Relaxed structures from a DFT study of In on Ga's site at the Ga core of the 30° Shockley partial in GaP (F-43m)

They can include metastable forms and reference structures, such as a clean host or a free molecule. Learned potentials proposed many of the starting structures, and made any amorphous part.

The defect in the dipole's cell (Ga287InP288), relaxed in r2SCAN:
576
Lattice="20.6184 -18.908 0.9328 19.5518 18.908 -0.8187 0 0 15.4207" pbc="T T T"
P 12.016 9.044 -0.342
Ga 27.619 9.832 -0.275
P 16.534 5.895 -0.173
Ga 25.439 6.671 -0.194
P 18.74 9.032 -0.155
P 25.41 9.029 -0.2
Ga 14.263 9.816 -0.219
P 14.291 12.179 -0.192
P 21.068 2.741 -0.065
Ga 16.598 3.539 -0.109
Ga 23.285 3.528 -0.089
P 23.221 5.887 -0.143
Ga 18.765 6.673 -0.142
Ga 20.967 9.814 -0.15
P 20.97 12.174 -0.117
Ga 16.532 12.967 -0.124
Ga 23.19 12.959 -0.144
P 23.213 15.319 -0.072
Ga 21.175 0.383 0.047
P 16.598 15.328 -0.041
Ga 18.839 16.131 -0.016
P 12.471 -0.441 0.141
Ga 14.626 0.397 0.053
Ga 25.819 -2.753 0.235
Ga 12.492 -2.808 0.278
P 28.165 -6.676 0.391
P 30.421 -3.458 0.396
Ga 10.315 -6.059 0.451
Ga 30.406 -5.842 0.485
P 10.346 -3.743 0.457
P 8.068 -6.735 0.571
Ga 5.864 -2.788 0.688
Ga 32.692 -2.706 0.824
P 5.911 -0.411 0.823
Ga 3.763 0.425 0.928
P 39.663 -0.41 1.064
Ga 37.465 0.395 1.125
P 32.869 -0.356 1.216
P 4.061 2.774 1.155
Ga 6.33 3.543 1.22
P 6.385 5.905 1.32
Ga 33.166 3.604 1.44
P 33.2 5.954 1.476
Ga 8.639 6.662 1.501
P 9.216 -0.602 1.616
P 10.986 2.697 1.626
P 30.952 2.892 1.613
Ga 28.75 6.747 1.622
P 28.738 9.09 1.638
Ga 10.895 9.858 1.561
Ga 13.213 3.531 1.734
P 13.162 5.892 1.66
P 26.555 5.905 1.728
Ga 15.402 6.674 1.741
P 15.388 9.035 1.72
Ga 24.3 9.811 1.737
P 17.722 2.746 1.842
P 24.4 2.746 1.845
Ga 26.609 3.542 1.783
P 19.883 5.887 1.794
Ga 22.107 6.67 1.785
P 22.079 9.029 1.774
Ga 17.624 9.818 1.771
P 17.64 12.179 1.805
P 24.294 12.169 1.766
Ga 19.87 12.967 1.822
P 28.882 -0.392 1.893
Ga 24.515 0.387 1.95
Ga 19.946 3.529 1.851
P 19.923 15.328 1.903
Ga 22.149 16.13 1.885
P 15.647 -0.4 2.034
P 22.308 -0.406 1.98
Ga 11.306 0.375 1.995
Ga 17.857 0.391 1.992
P 18.018 -16.142 2.121
Ga 20.238 -15.343 2.089
P 20.228 -3.546 2.109
Ga 15.776 -2.758 2.134
Ga 22.452 -2.762 2.113
P 20.298 -12.982 2.165
Ga 15.863 -12.182 2.221
Ga 22.528 -12.197 2.176
P 15.866 -9.825 2.245
P 22.549 -9.835 2.203
Ga 24.785 -9.053 2.247
Ga 18.087 -9.044 2.203
P 18.064 -6.686 2.188
P 24.776 -6.691 2.222
Ga 20.287 -5.904 2.173
P 13.571 -3.56 2.223
P 26.969 -3.538 2.202
Ga 29.201 -2.711 2.245
Ga 30.939 0.631 2.236
Ga 13.611 -5.92 2.264
Ga 27.013 -5.899 2.291
Ga 9.19 -2.889 2.309
P 29.28 -9.866 2.394
Ga 11.417 -9.071 2.373
P 11.403 -6.722 2.4
P 31.534 -6.67 2.446
Ga 6.955 -5.958 2.512
P 6.974 -3.607 2.562
Ga 7.218 0.392 2.63
Ga 33.787 -5.914 2.652
P 33.841 -3.55 2.733
Ga 36.108 -2.778 2.825
P 2.744 -0.409 2.863
Ga 0.549 0.403 2.919
P 36.344 -0.418 3.023
Ga 34.148 0.361 3.114
P 7.501 2.711 3.134
P 34.251 2.753 3.323
Ga 32.095 6.722 3.424
Ga 9.78 3.446 3.479
P 9.775 5.835 3.46
P 29.855 6.023 3.541
P 12.016 9.042 3.514
Ga 29.885 3.698 3.552
Ga 12.014 6.663 3.563
Ga 14.259 9.825 3.634
Ga 27.627 9.843 3.581
P 14.349 2.742 3.704
P 27.725 2.758 3.701
P 16.528 5.886 3.683
P 23.226 5.891 3.711
Ga 18.761 6.67 3.714
Ga 25.442 6.684 3.66
P 18.742 9.031 3.7
P 25.414 9.042 3.656
Ga 20.97 9.816 3.706
P 14.281 12.192 3.659
P 20.982 12.179 3.738
Ga 16.523 12.969 3.733
Ga 23.206 12.968 3.711
Ga 27.8 0.374 3.835
P 21.07 2.744 3.789
Ga 16.587 3.528 3.75
Ga 23.284 3.532 3.765
P 16.58 15.33 3.82
P 23.26 15.334 3.781
Ga 18.818 16.13 3.841
P 18.995 -0.403 3.913
P 25.601 -0.405 3.908
Ga 14.472 0.392 3.932
Ga 21.199 0.387 3.896
P 21.338 -16.137 4.011
Ga 23.574 -15.339 4.023
Ga 19.111 -2.76 4.028
P 12.229 -0.417 4.04
Ga 16.906 -15.348 4.063
P 16.962 -12.983 4.132
P 23.642 -12.979 4.106
Ga 19.184 -12.195 4.1
P 19.198 -9.833 4.128
Ga 21.426 -9.049 4.127
P 21.409 -6.689 4.11
Ga 16.951 -5.907 4.117
Ga 23.641 -5.909 4.134
P 16.898 -3.549 4.058
P 23.584 -3.55 4.062
Ga 12.439 -2.771 4.138
Ga 25.814 -2.755 4.096
Ga 25.884 -12.199 4.17
P 25.916 -9.832 4.188
Ga 14.757 -9.051 4.185
P 14.736 -6.696 4.176
P 28.172 -6.667 4.245
P 30.442 -3.445 4.242
P 12.545 -9.843 4.268
Ga 28.16 -9.045 4.294
Ga 10.259 -5.899 4.316
Ga 30.414 -5.834 4.335
P 10.221 -3.508 4.328
P 8.058 -6.712 4.429
Ga 5.937 -2.788 4.537
P 6.194 -0.422 4.633
Ga 32.735 -2.735 4.666
Ga 31.012 0.625 4.72
Ga 3.95 0.398 4.75
P 39.589 -0.409 4.928
Ga 37.389 0.398 4.994
P 4.093 2.761 5.001
P 33.066 -0.413 5.061
Ga 6.349 3.533 5.06
P 6.396 5.9 5.163
Ga 33.187 3.609 5.274
P 33.207 5.957 5.332
Ga 8.645 6.663 5.349
P 30.99 2.872 5.426
Ga 10.895 9.862 5.415
P 10.943 2.673 5.506
P 13.15 5.875 5.52
Ga 28.75 6.743 5.489
P 28.738 9.086 5.495
Ga 13.193 3.507 5.599
Ga 26.603 3.545 5.616
P 19.884 5.888 5.648
P 26.552 5.907 5.58
Ga 15.394 6.666 5.594
Ga 22.108 6.669 5.639
P 15.384 9.03 5.57
P 22.077 9.027 5.63
Ga 17.622 9.814 5.624
Ga 24.297 9.807 5.594
P 24.288 12.164 5.628
P 29.067 -0.34 5.732
P 17.727 2.746 5.694
P 24.395 2.747 5.698
Ga 19.949 3.53 5.706
P 17.641 12.176 5.655
Ga 19.872 12.967 5.672
P 19.928 15.329 5.745
Ga 22.154 16.135 5.723
P 15.667 -0.405 5.831
P 22.293 -0.407 5.845
Ga 17.87 0.391 5.814
Ga 24.495 0.387 5.818
Ga 20.226 -15.341 5.946
P 18.001 -16.141 5.977
P 20.293 -12.98 6.02
Ga 22.523 -12.189 6.032
P 18.064 -6.685 6.048
Ga 20.287 -5.904 6.032
P 13.573 -3.566 6.045
P 20.227 -3.546 5.97
Ga 15.777 -2.763 5.973
Ga 22.45 -2.763 5.971
Ga 11.175 0.366 6.045
Ga 15.868 -12.179 6.075
P 15.868 -9.823 6.105
P 22.55 -9.828 6.058
Ga 18.088 -9.043 6.061
Ga 24.788 -9.045 6.104
P 24.785 -6.681 6.076
Ga 13.615 -5.925 6.104
Ga 27.025 -5.885 6.145
P 26.995 -3.518 6.053
Ga 29.235 -2.677 6.09
P 29.282 -9.864 6.246
Ga 11.417 -9.077 6.194
P 11.405 -6.729 6.191
P 31.532 -6.666 6.301
Ga 6.948 -5.967 6.381
Ga 9.157 -2.886 6.377
Ga 33.784 -5.912 6.516
P 6.949 -3.621 6.458
P 33.833 -3.549 6.608
P 2.774 -0.401 6.648
Ga 36.095 -2.768 6.691
Ga 0.572 0.404 6.719
Ga 7.086 0.411 6.686
P 36.288 -0.405 6.916
Ga 34.081 0.417 7.025
P 7.463 2.739 7.012
P 9.157 -0.595 7.064
P 34.242 2.783 7.187
Ga 9.757 3.466 7.348
P 9.766 5.848 7.318
Ga 32.088 6.728 7.277
Ga 29.89 3.604 7.376
P 29.869 5.96 7.383
Ga 12.01 6.668 7.418
P 12.015 9.045 7.368
Ga 27.618 9.834 7.434
P 27.708 2.773 7.543
P 16.533 5.895 7.537
Ga 25.439 6.671 7.517
P 25.409 9.029 7.512
Ga 14.262 9.819 7.486
P 14.29 12.183 7.509
Ga 27.866 0.418 7.616
P 14.372 2.742 7.557
P 21.068 2.741 7.646
Ga 16.597 3.54 7.602
Ga 23.285 3.529 7.622
P 23.221 5.887 7.568
Ga 18.765 6.674 7.569
P 18.739 9.033 7.556
Ga 20.967 9.815 7.562
P 20.969 12.175 7.595
Ga 16.531 12.968 7.584
Ga 23.189 12.959 7.567
P 23.213 15.319 7.639
P 25.653 -0.394 7.729
P 16.597 15.329 7.666
Ga 18.838 16.132 7.691
P 18.959 -0.401 7.774
Ga 14.625 0.397 7.764
Ga 21.172 0.383 7.756
P 21.344 -16.138 7.855
Ga 16.907 -15.344 7.924
Ga 23.582 -15.342 7.865
P 16.881 -3.544 7.915
P 23.594 -3.544 7.914
Ga 19.098 -2.758 7.883
Ga 25.825 -2.747 7.942
P 12.471 -0.441 7.852
P 16.962 -12.98 7.99
P 23.645 -12.981 7.952
Ga 19.184 -12.194 7.957
Ga 25.889 -12.208 8.018
P 19.202 -9.832 7.984
P 25.917 -9.839 8.041
Ga 14.746 -9.048 8.04
Ga 21.429 -9.047 7.983
P 14.721 -6.69 8.033
P 21.415 -6.687 7.964
Ga 16.94 -5.903 7.974
Ga 23.646 -5.904 7.988
Ga 12.492 -2.808 7.989
P 12.525 -9.823 8.123
Ga 28.16 -9.049 8.148
P 28.169 -6.67 8.101
P 30.429 -3.45 8.101
Ga 10.314 -6.058 8.162
Ga 30.41 -5.837 8.193
P 10.345 -3.743 8.168
P 8.067 -6.734 8.281
Ga 5.863 -2.787 8.4
Ga 32.701 -2.711 8.529
P 5.91 -0.41 8.534
Ga 3.762 0.425 8.639
P 39.662 -0.408 8.764
Ga 37.463 0.397 8.816
P 32.899 -0.363 8.909
P 4.06 2.774 8.866
Ga 6.329 3.544 8.93
P 6.385 5.905 9.03
Ga 33.167 3.602 9.145
P 33.2 5.953 9.185
Ga 8.639 6.662 9.211
P 9.215 -0.601 9.328
P 10.986 2.698 9.336
P 30.951 2.897 9.307
Ga 28.754 6.739 9.318
P 28.74 9.083 9.341
Ga 10.894 9.86 9.271
Ga 13.213 3.531 9.444
P 13.162 5.892 9.37
P 26.559 5.9 9.435
P 15.386 9.038 9.428
Ga 24.3 9.811 9.448
Ga 26.617 3.536 9.491
P 19.883 5.888 9.504
Ga 15.401 6.676 9.45
Ga 22.108 6.67 9.496
P 22.079 9.029 9.485
Ga 17.622 9.82 9.481
P 17.637 12.181 9.515
P 24.294 12.169 9.477
Ga 19.868 12.969 9.533
P 28.883 -0.392 9.582
Ga 24.522 0.386 9.644
P 17.722 2.746 9.552
P 24.405 2.746 9.552
Ga 19.947 3.53 9.562
P 19.92 15.33 9.613
Ga 22.146 16.13 9.595
P 15.647 -0.4 9.745
P 22.312 -0.406 9.683
Ga 11.305 0.375 9.706
Ga 17.858 0.392 9.703
P 18.014 -16.142 9.828
Ga 20.236 -15.343 9.798
P 20.229 -3.545 9.818
Ga 15.776 -2.758 9.844
Ga 22.453 -2.762 9.821
Ga 30.956 0.621 9.841
P 20.298 -12.982 9.874
Ga 15.863 -12.182 9.931
Ga 22.528 -12.197 9.885
P 22.55 -9.834 9.913
Ga 18.087 -9.044 9.913
P 18.064 -6.686 9.898
P 24.778 -6.69 9.931
Ga 20.288 -5.904 9.883
P 13.571 -3.561 9.933
P 26.973 -3.535 9.911
P 15.866 -9.825 9.955
Ga 24.786 -9.052 9.957
Ga 13.611 -5.92 9.974
Ga 27.015 -5.897 10.002
Ga 9.19 -2.889 10.019
Ga 29.207 -2.71 9.952
P 29.28 -9.865 10.103
Ga 11.417 -9.073 10.081
P 11.403 -6.723 10.11
P 31.533 -6.668 10.156
Ga 6.955 -5.958 10.223
P 6.974 -3.607 10.273
Ga 7.216 0.392 10.341
Ga 33.79 -5.922 10.358
P 33.848 -3.564 10.434
Ga 36.111 -2.777 10.533
P 2.739 -0.408 10.572
Ga 0.542 0.403 10.627
P 36.37 -0.419 10.719
Ga 34.179 0.361 10.805
P 7.5 2.711 10.845
P 34.244 2.753 11.036
Ga 32.097 6.723 11.134
Ga 9.779 3.446 11.189
P 9.774 5.835 11.171
P 29.854 6.03 11.243
P 12.015 9.042 11.225
Ga 29.884 3.707 11.254
Ga 12.013 6.664 11.273
Ga 14.259 9.825 11.345
Ga 27.63 9.837 11.288
P 14.349 2.742 11.414
P 27.73 2.751 11.413
P 16.528 5.888 11.393
P 23.228 5.89 11.421
Ga 18.761 6.671 11.425
Ga 25.446 6.68 11.368
P 18.741 9.032 11.41
P 25.416 9.039 11.365
Ga 20.969 9.817 11.416
P 14.279 12.191 11.372
P 20.98 12.18 11.448
Ga 16.521 12.97 11.445
Ga 23.205 12.969 11.421
Ga 27.783 0.364 11.532
P 21.073 2.743 11.498
Ga 16.587 3.529 11.46
Ga 23.288 3.53 11.474
P 16.576 15.332 11.533
P 23.258 15.334 11.491
P 18.999 -0.402 11.622
P 25.587 -0.411 11.608
Ga 14.473 0.392 11.643
Ga 21.205 0.386 11.603
Ga 18.815 16.131 11.553
P 21.335 -16.138 11.72
Ga 23.572 -15.34 11.733
Ga 19.112 -2.76 11.737
Ga 16.901 -15.35 11.774
P 16.962 -12.983 11.842
P 23.641 -12.98 11.816
Ga 19.184 -12.196 11.809
P 19.198 -9.833 11.838
Ga 21.425 -9.05 11.837
P 21.407 -6.69 11.819
Ga 16.952 -5.906 11.827
Ga 23.639 -5.912 11.843
P 23.581 -3.553 11.771
P 16.899 -3.548 11.768
Ga 12.439 -2.771 11.848
Ga 25.811 -2.762 11.804
P 12.23 -0.417 11.75
Ga 25.884 -12.2 11.88
P 25.915 -9.833 11.898
Ga 14.758 -9.049 11.894
P 14.737 -6.695 11.886
P 12.545 -9.842 11.977
Ga 28.16 -9.046 12.004
P 28.171 -6.669 11.956
Ga 10.259 -5.901 12.026
Ga 30.413 -5.83 12.047
P 10.221 -3.509 12.038
P 30.443 -3.439 11.959
P 8.06 -6.716 12.137
Ga 5.936 -2.788 12.248
P 6.191 -0.421 12.343
Ga 32.76 -2.776 12.381
Ga 3.945 0.398 12.461
In 31.027 0.585 12.45
P 39.588 -0.408 12.641
Ga 37.387 0.397 12.708
P 4.091 2.76 12.711
P 33.236 -0.496 12.776
Ga 6.348 3.532 12.77
P 6.395 5.899 12.874
Ga 33.2 3.635 12.993
P 33.22 5.978 13.044
Ga 8.643 6.662 13.059
Ga 10.893 9.86 13.125
P 10.943 2.673 13.216
P 30.986 2.987 13.17
P 13.15 5.875 13.23
Ga 28.751 6.741 13.2
P 28.739 9.085 13.205
Ga 13.193 3.507 13.309
Ga 26.605 3.542 13.327
P 26.554 5.904 13.29
Ga 15.393 6.667 13.305
Ga 22.109 6.668 13.348
P 15.383 9.03 13.282
P 22.078 9.027 13.339
Ga 17.621 9.815 13.334
Ga 24.298 9.807 13.303
P 24.289 12.163 13.337
P 17.728 2.746 13.404
P 24.397 2.746 13.408
Ga 19.951 3.529 13.415
P 19.885 5.887 13.358
P 17.64 12.177 13.365
Ga 19.871 12.968 13.383
Ga 22.153 16.136 13.434
P 15.669 -0.405 13.541
P 28.941 -0.4 13.485
Ga 17.873 0.391 13.523
Ga 24.497 0.386 13.528
P 19.927 15.33 13.457
P 22.294 -0.407 13.555
P 17.998 -16.142 13.687
Ga 20.224 -15.343 13.656
P 20.291 -12.982 13.731
Ga 22.521 -12.193 13.742
Ga 20.288 -5.903 13.742
P 20.227 -3.545 13.68
Ga 15.778 -2.763 13.683
Ga 22.449 -2.763 13.681
Ga 15.878 -12.167 13.786
P 15.873 -9.814 13.816
P 22.546 -9.833 13.768
Ga 24.782 -9.054 13.814
Ga 18.092 -9.039 13.772
P 18.065 -6.682 13.759
P 24.774 -6.693 13.787
Ga 13.615 -5.924 13.814
P 13.574 -3.566 13.755
P 26.973 -3.545 13.765
Ga 29.207 -2.717 13.812
Ga 11.175 0.365 13.755
Ga 11.417 -9.077 13.904
P 11.406 -6.728 13.901
Ga 27.011 -5.904 13.857
P 29.28 -9.866 13.956
P 31.53 -6.669 14.013
Ga 6.949 -5.97 14.089
Ga 9.158 -2.887 14.087
Ga 33.785 -5.926 14.237
P 6.95 -3.623 14.167
P 33.835 -3.568 14.337
Ga 36.092 -2.769 14.408
P 2.771 -0.401 14.36
Ga 0.567 0.403 14.434
Ga 7.085 0.41 14.395
P 36.304 -0.406 14.648
P 7.462 2.739 14.722
P 9.157 -0.595 14.773
Ga 34.101 0.418 14.77
P 34.243 2.786 14.902
P 9.766 5.848 15.028
Ga 32.088 6.733 14.991
Ga 9.756 3.466 15.058
Ga 29.874 3.632 15.123
P 29.863 5.982 15.11
Ga 12.01 6.666 15.128
P 14.372 2.742 15.267
P 27.702 2.775 15.262
Ga 27.831 0.418 15.368
P 18.961 -0.4 15.485
P 25.631 -0.399 15.457
P 21.342 -16.139 15.566
Ga 16.909 -15.344 15.638
Ga 23.581 -15.343 15.576
P 16.882 -3.543 15.626
P 23.588 -3.547 15.626
Ga 19.099 -2.757 15.594
P 16.964 -12.98 15.701
P 23.644 -12.983 15.663
Ga 19.185 -12.194 15.669
Ga 25.888 -12.21 15.729
P 19.201 -9.832 15.695
Ga 21.428 -9.049 15.694
P 14.722 -6.687 15.744
P 21.412 -6.688 15.675
Ga 16.941 -5.902 15.684
Ga 23.643 -5.907 15.699
P 12.526 -9.819 15.835
P 25.915 -9.842 15.752
Ga 14.748 -9.045 15.752
Ga 28.158 -9.053 15.859
